Sn2S3Se [P-1], -1.2% biaxial strain in the (001) plane; rev-vdW-DF2 (remark: doubtful); conduction-band effective mass 0.35 m0
NaGaPH [P6₃mc]; HSE06; absorption edge at α = 10 μm⁻¹ 3.654 eV; reflectance at 589 nm 20.14 %; 589 nm refractive index 2.628; Im(ñ) at 589 nm 0.000; 193 nm refractive index 1.891; Im(ñ) at 193 nm 1.824
Pb₄SnS₄Te [I4mm], +1% uniaxial deformation along [100]; PBEsol; conduction-band effective mass 0.17 m0
TiVPtS₆ [Cm]; vdW-DF-cx (remark: doubtful: it includes the strain energy of another functional's geometry); heat of formation -0.99 eV atom⁻¹
Mg₇Tl [P6̄m2]; MACE-MPA-0 (machine-learned potential); cell volume per atom 23.1 Å³/atom
LaMnIrP₂ [F222]; r2SCAN; N(E) within ~0.4 eV of EF 0.570 states/eV per atom
Al₃Y₃AgCuIn [P6̄]; r2SCAN; cell volume per atom 21.1 Å³/atom
CaLaY₂Te₄ [P2/m]; LDA; N(E) within ~0.2 eV of EF 0.550 states/eV per atom
MnP-type NiSi [Pnma]; HSEsol; N(E) within ~0.2 eV of EF 0.185 states/eV per atom
Co2AuCuN [P4/mmm]; PBEsol (remark: not the ground state); volumetric mass density 11.88 g/cc; average distance from each atom to its closest neighbor 2.030 Å; unit cell dimension a 3.683 Å; unit-cell edge length c 4.046 Å; mean distance between the cobalt site and the 2 closest atoms 1.841 Å
Cd3Zn3Se5Te [P3m1]; WC; conduction-band effective mass 0.07 m0
Sn3Sb2Se3Te3 [C2/m]; OFR2 (remark: doubtful: it includes the strain energy of another functional's geometry); heat of formation -0.20 eV atom⁻¹
Fe₇InN₂ [Fm3̄m], -0.75% (001) biaxial strain; r2SCAN; magnetic moment 1.69 μB per atom
Hg₂Zn₂SeTe₃ [P3m1]; SevenNet-0+D3(BJ) (machine-learned potential); elastic constant C44 8.66 GPa; Poisson's ratio νH in the Hill approximation 0.401; longitudinal wave speed cL in a polycrystal 2.945 km/s; vt (polycrystal) 1.196 km/s; Debye temperature (elastic) 129.5 K
Y₄AlS₃ [I4/mmm]; HSE06; cell volume per atom 22.5 Å³/atom
V₅Ir [Cmmm], -1.5% (100) biaxial strain; PBEsol; N(E) within ~0.2 eV of EF 0.739 states/eV per atom; strain-induced change in total energy 6.941 meV/atom; average of the two in-plane principal stresses (tension taken as positive) -5.871 GPa
RbCdCl₂Br [P4/mmm], +2% uniaxial deformation along [001]; r2SCAN; cell volume per atom 30.4 Å³/atom
MgHg2Zn3Te6 [P3m1]; WC; computed bandgap 0.22 eV
Ag3VO4 [I-42m]; M06-2X; computed smallest direct gap 5.513 eV
La₂Zr₂O₇ pyrochlore; r2SCAN+SOC; computed bandgap 4.53 eV
HgS [P6₃/mmc]; r2SCAN; reflectance at 589 nm 24.08 %; 589 nm refractive index 2.582; Im(ñ) at 589 nm 0.880; 193 nm refractive index 1.569; Im(ñ) at 193 nm 1.253; vs observed: HgS (cinnabar): refractive index = 2.905 (at 589 nm, birefringent crystal)
L12 FePd3 [Pm-3m], -2.4% uniaxial strain along [110]; r2SCAN; cell volume per atom 14.2 Å³/atom
Au₄Ni [I4/mmm]; EAM (force field); cell volume per atom 15.8 Å³/atom
Cu₂HgSnSTe₃ [Cm], +3% uniaxial deformation along [010]; PBEsol; cell volume per atom 27.4 Å³/atom